When 3R-tungsten(IV) sulfide ((0001) in-plane biaxial strain of -1.5%) is calculated with PET-OMAD-S+D3(BJ) (machine-learned potential), the strain energy is 7.955 meV atom⁻¹ and the mean biaxial stress (tension positive) is -5.319 GPa.

We ran GGA-PBEsol on SrCuZnGe2 in I-4m2 ((001) in-plane biaxial strain of +1.5%) (remark: doubtful) and found that its strain perpendicular to the (001) plane is -0.969 %.